DFT results

[r2SCAN] GaN (P63mc) with Si on 2.08% of the N sites (9.2×10²⁰ cm⁻³), periodic array of neutral dopants, at the undoped r2SCAN lattice, no spin-orbit coupling (remark: not checked against measurements; one dopant per cell can't show mixed charge states): number of free carriers per dopant in the host's bands = 0.00